First-principles data

Calculations on the S_N defect (site 1 of 3) in ZrTi₇N₈ (space group Cmmm) (substitution level 1/16) with HSE06 (remark: doubtful: it includes the strain energy of another functional's geometry) yield a substitution energy of 2.37 eV.